Y4PtZn2Al (space group R-3m), Ga substituting for Zn, 1 in 8 by DFT-PBEsol → average DOS within approximately ±0.4 eV of the Fermi level 0.593 states/eV per atom
monoclinic CN2Nb3 (space group P21, no. 4) by DFT-r2SCAN → average DOS within approximately ±0.4 eV of the Fermi level 0.336 states/eV per atom